First-principles data

At the RPBE-D3//r2SCAN+rVV10 level, ClF3 adsorbed on Si(100)-(2×1) with one OH and one H per dimer, all OH on the same side of the row (undissociated, 0.85 molecules/nm²) (remark: not checked against measurements; at best metastable, as a reacted form is lower in r2SCAN+rVV10) shows an adsorption energy (negative if bound) of -0.60 eV. According to RPBE-D3//r2SCAN+rVV10, TiF4 adsorbed on the α-cristobalite SiO2 (101) surface (4.9 single silanols nm⁻²) (undissociated, 0.61 molecules/nm²) (remark: the same calculation in r2SCAN+rVV10 missed its lab check) has an adsorption energy (negative if bound) of -0.54 eV. According to optB88-vdW//rev-vdW-DF2, adsorbed NO on Ir(111) (remark: the same calculation in rev-vdW-DF2 missed its lab check) has an adsorption energy E_ads (negative = bound) of -2.15 eV and an E_f [NH3(g)/H2O(g)/H2(g) reference] of 1.95 eV. At the rev-vdW-DF2//r2SCAN+rVV10 level, Hf(OiPr)4 adsorbed on amorphous Al2O3 with 7.2 OH per nm² (coverage 0.45 per nm², intact) (remark: not checked against measurements; one small patch, and a learned potential made the glass; counts from the monomer, though the vapour can be largely dimers; the surface is metastable, as it has a lower form) shows an adsorption energy (negative if bound) of -2.28 eV. At the rev-vdW-DF2//r2SCAN+rVV10 level, SOCl2 adsorbate on a hydroxylated TiO2(001) anatase surface with a terminal OH coverage of 4.7 per nm² (undissociated, 0.78 molecules/nm²) (remark: not checked against measurements; the real surface's reconstruction is left out) shows an adsorption energy (negative if bound) of -0.45 eV. According to HSE06-D3//r2SCAN+rVV10, tricarbonyl(2,3-dimethylbutadiene)ruthenium adsorbed on β-Si3N4(0001) with 6.0 NH2 and 6.0 NH per nm² (undissociated, 0.67 molecules/nm²) (remark: not checked against measurements) has an adsorption energy (negative if bound) of -0.65 eV. At the r2SCAN+rVV10 level, atomic H adsorbed on TiN(111), with a full layer of O in the places of the next N (at an adsorbate coverage of 1.08 per square nanometre) (remark: not checked against measurements; an idealized termination) shows an adsorption energy (negative if bound) of -2.37 eV and an adsorption energy using one-half the total energy of free H2 as the zero of -0.03 eV. At the RPBE-D3//r2SCAN+rVV10 level, HF adsorption on AlN(0001) with F coverage of three quarters relative to the top Al atoms (undissociated, 1.00 molecules/nm²) (remark: not checked against measurements; partly dissociated, with a bond stretched by over 18%; the slab has an unscreened polarization field; a bond of the surface opens) shows an adsorption energy (negative if bound) of -1.31 eV. At the rev-vdW-DF2 level, CO adsorbed on Mo(110) precovered with 7.1 CO per nm² (1.12 nm² cell) (remark: this method missed its lab check on clean surfaces) shows an adsorption energy E_ads (negative = bound) of -1.62 eV and a ΔΔE_ads vs. clean surface (positive = weaker binding) of 0.35 eV. According to RPBE-D3//r2SCAN+rVV10, adsorbed H2S on β-Ga2O3(010) after fluorination to 2.9 terminal plus 8.7 bridging F per nm² (undissociated, 0.73 molecules/nm²) (remark: not checked against measurements; the surface is metastable, as it has a lower form) has an adsorption energy (negative if bound) of -0.96 eV. At the rev-vdW-DF2 level, MoO2Cl2 adsorbed on (112)-oriented, Si-terminated tetragonal MoSi2 after prior adsorption of 7.3 O atoms/nm² (slab cell with a surface area of 1.24 nm²) (remark: this method missed its lab check on clean surfaces; the surface itself rearranges; an adsorbed state may be short-lived; it may split as it lands; the layer has a lower arrangement that the search missed; may include a further rebuilding of the surface) shows an adsorption energy E_ads (negative = bound) of -3.31 eV. According to RPBE-D3//r2SCAN+rVV10, adsorption system of TiBr4 on hydroxylated ZrO2(-111) (monoclinic phase), 4.5 bridging OH nm^-2 (undissociated, 0.75 molecules/nm²) (remark: not checked against measurements; a bond of the surface opens) has an adsorption energy (negative if bound) of -2.17 eV. According to r2SCAN+rVV10//rev-vdW-DF2, CH3 on nitrogen-covered, Al-terminated θ-CuAl2(001) (N coverage 8.2 nm⁻²) (slab cell with a surface area of 1.46 nm²) (remark: the same calculation in rev-vdW-DF2 missed its lab check on clean surfaces; the surface itself rearranges; the search may have missed a lower arrangement of the layer; may include a further rebuilding of the surface) has an adsorption energy E_ads (negative = bound) of -2.29 eV and a ΔΔE_ads vs. clean surface (positive = weaker binding) of -0.19 eV. At the RPBE-D3//r2SCAN+rVV10 level, MoO2Cl2 on hydroxylated wurtzite-phase ZnO(0001) carrying 5.6 μ-OH groups per nm² (undissociated, 0.92 molecules/nm²) (remark: not checked against measurements; partly dissociated, with a bond stretched by over 18%; the slab has an unscreened polarization field; a bond of the surface opens) shows an adsorption energy (negative if bound) of -3.52 eV. According to r2SCAN+rVV10, N2 adsorbed on hydroxylated rutile SnO2(110), with 4.7 terminal OH and 4.7 bridging OH per nm² (undissociated, 0.78 molecules/nm²) (remark: not checked against measurements; depends on the slab's thickness) has an adsorption energy (negative if bound) of -0.15 eV. At the rev-vdW-DF2//r2SCAN+rVV10 level, HfCl4 adsorbed on GaN(10-10) with one OH on each top Ga and one H on each top N (undissociated, 1.01 molecules/nm²) (remark: not checked against measurements) shows an adsorption energy (negative if bound) of -2.13 eV. According to vdW-DF2, Ga(iPr)3 adsorbed on bare Cu(111) (undissociated, 0.67 molecules/nm²) (remark: the same calculation in r2SCAN+rVV10 missed its lab check; at best metastable, as a reacted form is lower in r2SCAN+rVV10) has an adsorption energy (negative if bound) of -0.73 eV. According to r2SCAN+rVV10//rev-vdW-DF2, N2 adsorbed on Rh(111) precovered with 6.0 N per nm² (1.01 nm² cell) (remark: the same calculation in rev-vdW-DF2 missed its lab check on clean surfaces; the layer has a lower arrangement that the search missed; the slab's lower magnetic state isn't used) has an adsorption energy E_ads (negative = bound) of -0.71 eV and a ΔΔE_ads vs. clean surface (positive = weaker binding) of 0.05 eV. At the rev-vdW-DF2//r2SCAN+rVV10 level, hexafluorobutadiene adsorbed on hydroxylated monoclinic HfO2(-111), with 2.3 terminal OH and 2.3 bridging OH per nm² (undissociated, 0.76 molecules/nm²) (remark: not checked against measurements; a bond of the surface opens) shows an adsorption energy (negative if bound) of -0.75 eV. According to rev-vdW-DF2, Ti(CH3)2Cp2 adsorbed on Si-terminated C54-TiSi2(111) precovered with 8.8 Si per nm² (slab cell with a surface area of 1.82 nm²) (remark: this method missed its lab check on clean surfaces; a pose with a barely broken bond is lower; an adsorbed state may be short-lived; the search may have missed a lower arrangement of the layer) has an adsorption energy E_ads (negative = bound) of -0.68 eV and a ΔΔE_ads vs. clean surface (positive = weaker binding) of -0.01 eV. At the RPBE//rev-vdW-DF2 level, SiCl2I2 adspecies on the Si-terminated (011) surface of IrSi (cell axes b < a < c) (remark: the same calculation in rev-vdW-DF2 missed its lab check) shows an adsorption energy E_ads (negative = bound) of 0.29 eV and an energy of formation from HCl(g), SiH4(g), HI(g) and H2(g) of -2.20 eV. According to RPBE-D3//r2SCAN+rVV10, clean In0.5Ga0.5As(110) with adsorbed CF2 (undissociated, 0.69 molecules/nm²) (remark: the same calculation in r2SCAN+rVV10 missed its lab check; the alloy is an ordered stand-in; a bond of the surface opens) has an adsorption energy (negative if bound) of -1.15 eV. According to RPBE, MeNH2 adsorbed on bare CoSi2(111), ending in a Si-Co-Si trilayer (undissociated, 0.91 molecules/nm²) (remark: not checked against measurements) has an adsorption energy (negative if bound) of -0.72 eV. According to rev-vdW-DF2, Ta(NMe2)5 adsorbed on Ru(0001), with a quarter layer of O in hcp hollows (2×2) (undissociated, 0.99 molecules/nm²) (remark: not checked against measurements) has an adsorption energy (negative if bound) of -1.68 eV. According to vdW-DF2, hexafluoroacetylacetone (enol) adsorbed on bare NiAl(110) (undissociated, 1.08 molecules/nm²) (remark: the same calculation in r2SCAN+rVV10 missed its lab check) has an adsorption energy (negative if bound) of -0.47 eV. At the optB88-vdW//rev-vdW-DF2 level, CH3I on Si-terminated Mo3Si(110) (remark: the same calculation in rev-vdW-DF2 missed its lab check) shows an adsorption energy E_ads (negative = bound) of -0.79 eV and an E_f [CH4(g)/HI(g)/H2(g) reference] of -0.15 eV. According to r2SCAN+rVV10, EtOH adsorbed on bare bixbyite In2O3(111) (coverage 0.56 per nm², intact) has an adsorption energy (negative if bound) of -1.24 eV. According to RPBE//rev-vdW-DF2, SiH3N(C(CH3)(NCH3))(CH3) adsorbed on Ni/Si-terminated NiSi(010) (axes b < a < c) (remark: the same calculation in rev-vdW-DF2 missed its lab check) has an adsorption energy E_ads (negative = bound) of -0.50 eV and an energy of formation from CH4(g), NH3(g), SiH4(g) and H2(g) of 4.77 eV. At the rev-vdW-DF2//r2SCAN+rVV10 level, TaCl5 adsorbed on 4H-SiC(0001), with one OH on each top Si atom (coverage 1.02 per nm², intact) (remark: not checked against measurements; an idealized termination) shows an adsorption energy (negative if bound) of -0.37 eV. According to optB88-vdW//rev-vdW-DF2, Al(C2H5)3 on Al-terminated Al3Ta(110) (remark: the same calculation in rev-vdW-DF2 missed its lab check; some starts fell apart, so it may be short-lived) has an adsorption energy E_ads (negative = bound) of -1.39 eV and a formation energy relative to Al(s), CH4(g) and H2(g) of 2.81 eV.